Computed values

| Compound | Space group | Case | Functional | Remark | Result |
|---|---|---|---|---|---|
| trigonal Ga₈Se₅S₃ | P3m1 | at 1 gigapascals | HSE06+D3 | - | theoretical energy gap 1.96 eV |
| SrCuMnGe2 | I-4m2 | - | LDA | - | total magnetic moment per atom 0.56 μB per atom |
| monoclinic C₄H₆N₆O₃ | C2/c | - | HSE06+D3 | - | theoretical energy gap 3.45 eV |
| orthorhombic Ge₂Si₃C₇ | Amm2 | at 1 gigapascals | optPBE-vdW | - | cell volume per atom 13.7 Å³/atom |
| monoclinic InAl₂GaSb₃As | Pm | - | HSE06 | doubtful: it includes the strain energy of another functional's geometry | formation energy -0.27 eV/atom |
| hexagonal Sr₃Sb₂P | P6̄2m | +2.4% [11̄00]/[112̄0] shear strain | PBEsol | - | energy relative to the unstrained structure 0.983 meV atom⁻¹; stress in shear 0.402 GPa |
| simple cubic silicon | - | ε_biax = +1.5% in the (001) plane | PBEsol | - | maximum first-shell bond length around silicon 2.555 Å |
| trigonal manganese silicon telluride (Mn₃Si₂Te₆) | P3̄1c | - | r2SCAN | not the ground state | cell volume per atom 28.5 Å³/atom |
| trigonal BaBiAsO₆ | P312 | - | SevenNet-0 (machine-learned potential) | - | cell volume per atom 16.1 Å³/atom |
| rhombohedral Mg₇S₃Te₄ | R3m | - | r2SCAN | - | cell volume per atom 28.6 Å³/atom |
| AuCd2InSe4 | I-42m | - | PBEsol | without LO-TO splitting | highest optical phonon frequency at Γ 202 cm⁻¹ |
| orthorhombic copper(II) chromate (CuCrO₄) | Cmcm | uniaxially strained by -0.8% along [100] | PBEsol | - | total magnetic moment per atom 0.17 μB per atom |
| rhombohedral Mg₄STe₃ | R3m | - | r2SCAN | - | minimum optical phonon frequency ω_min at the Γ point (imaginary modes negative) 32.96 cm⁻¹ |
| orthorhombic silver copper fluoride (Ag₂CuF₄) | Cmce | ε_biax = -0.5% in the (001) plane | PBEsol | - | total magnetic moment per atom 0.14 μB per atom |
| monoclinic potassium silver chloride (KAgCl₃) | C2/c | - | PBEsol | - | B0 14 GPa |
| Co3Pt4Cu5 | P3m1 | - | PBEsol | - | density of states N(E) averaged over approximately EF ± 0.4 eV 0.753 states/eV per atom; near-EF spin polarization -33.32 %; GH 80.10 GPa; Hill Young's modulus EH 214.1 GPa; stiffness matrix element C11 382.8 GPa; stiffness matrix element C12 168.6 GPa |